HfCl4 adsorbed on amorphous SiO2 with 2.1 OSiMe3 and 2.1 OH per nm², coverage 0.69 per nm², intact; r²SCAN+rVV10 (remark: distant slab atoms move, so it may depend on the cell's size; one small patch, and a learned potential made the glass; the surface is metastable, as it has a lower form); closest bonding distance of adsorbate Hf to surface O: 2.28 Å; largest Δd(Hf-Cl) on adsorption: 0.112 Å